formula; symmetry; system; theory; result
CdHg3STe3; Pmm2, orthorhombic; -; r2SCAN meta-GGA; calculated gap between the highest occupied and lowest unoccupied levels 0.022 eV
GaIn3N4; P3m1, trigonal; -; DFT-LDA; calculated gap between the highest occupied and lowest unoccupied levels 0.000 eV
CdHg3Te4; P-4m2, tetragonal; mercury-site indium (In_{Hg}) (site 2 of 2), 1 in 12; DFT (PBEsol); calculated gap between the highest occupied and lowest unoccupied levels 0.000 eV
cubic magnesium germanide; -; magnesium-site molybdenum (Mo_{Mg}), 1 in 32; HSE06 hybrid DFT; "calculated gap between the highest occupied and lowest unoccupied levels 0.000 eV; net spin magnetic moment per cell 4 μB; maximum local spin moment 2.744 μB"